With DFT-HSE06, we obtain for a neutral phosphorus-on-iridium antisite defect in IrRuLa2P2O2 (P-4m2) (32 atoms per supercell) a density of states N(E) averaged over approximately EF ± 0.4 eV of 0.126 states/eV per atom.
With DFT-PBEsol, we obtain for Nb substituting for Ti in TiIrCo4 (F-43m) (25% Nb) a density of states N(E) averaged over approximately EF ± 0.4 eV of 1.287 states/eV per atom, a spin polarisation near the Fermi level of -50.14 %, a net spin magnetic moment per cell of 23.18 μB and a largest atomic spin magnetic moment of 1.493 μB.
With DFT-PBEsol, we obtain for Hg8TaZr7 (C2/m) (two widely spaced dopants) a density of states N(E) averaged over approximately EF ± 0.4 eV of 0.872 states/eV per atom.
With DFT-r2SCAN, we obtain for an aluminum-on-tin substitution in Sn2Mo (I4/mcm) (1/16 substitution) a density of states N(E) averaged over approximately EF ± 0.4 eV of 0.474 states/eV per atom.
Calculations on W substituting for Hf in Ti3Hf2C2N3 (R-3m) (1 in 8) with DFT-HSE06 yield a density of states N(E) averaged over approximately EF ± 0.4 eV of 0.257 states/eV per atom.
With DFT-PBEsol, we obtain for Ag substituting for Pb in Ca5Pb3 (P63/mcm) (1 in 12) a density of states N(E) averaged over approximately EF ± 0.4 eV of 0.604 states/eV per atom.
With DFT-HSE06, we obtain for a neutral Ag-on-Cu antisite (site 3 of 3) in AgCu7 (Cmmm) (32-atom cell) a density of states N(E) averaged over approximately EF ± 0.4 eV of 0.218 states/eV per atom.
Calculations on a lanthanum-on-barium substitution in CuCa2SrBa (P2/m) (1/6 substitution) with DFT-PBEsol yield a density of states N(E) averaged over approximately EF ± 0.4 eV of 1.097 states/eV per atom.